Simulation summary

Q: What does PBEsol (partly with r2SCAN force constants) + T-matrix and Boltzmann transport give for a W atom occupying a C lattice site (W_C) in 4H-silicon carbide (P6_3mc, No. 186) (4H, hexagonal C site, q=+3, 1 unpaired e⁻, W in a vacancy–interstitial-like position, 1·10²⁰ defects per cm³, free-carrier scattering neglected) (remark: the same calculation in r2SCAN missed its lab check on dopants that give free carriers; the defect's scattering is probably a little low; leaves out scattering by the defect's spin or reorientation; from a small supercell, whose images affect the defect strongly)?
A: The average inverse phonon lifetime due to defects at 2 THz is 15 ns⁻¹, the average inverse phonon lifetime due to defects at 3 THz is 66 ns⁻¹, the average inverse phonon lifetime due to defects at 4 THz is 300 ns⁻¹, the average inverse phonon lifetime due to defects at 6 THz is 250 ns⁻¹, the average inverse phonon lifetime due to defects at 8 THz is 220 ns⁻¹ and the average inverse phonon lifetime due to defects at 12 THz is 220 ns⁻¹.

Q: What does HSE06 (partly with r2SCAN force constants) + T-matrix and Boltzmann transport give for a Zn interstitial (Zn_i) in monoclinic gallium oxide (charge state +2, free-carrier scattering neglected, defect concentration 1 × 10²⁰ cm⁻³) (remark: the same calculation in r2SCAN missed its lab check on dopants that give free carriers; the defect's scattering is probably a little low; the longest shear waves are probably too slow)?
A: The average inverse phonon lifetime due to defects at 1 THz is 1.6 ns⁻¹.

Task: estimate the r2SCAN + T-matrix and Boltzmann transport result for a N atom occupying an O lattice site (N_O) in indium gallium zinc oxide (ZnInGaO4) (R3m, No. 160) (1×10^20 uncharged defects per cm³, each with 1 unpaired electron, at O positions with 3 Ga and 1 Zn in the first shell, ordered lattice) (remark: this method missed its lab check; leaves out scattering by the defect's spin or reorientation; the real, disordered material conducts heat much less well).
Answer: average inverse phonon lifetime due to defects at 2 THz 0.81 ns⁻¹